Computed values

ordered WSi₀.₅Ge₁.₅ [Amm2] / DFT-HSE06 / computed band gap 0.0 eV
ZrCa₆Se₈ [Fm3̄m] / DSH / computed band gap 3.2 eV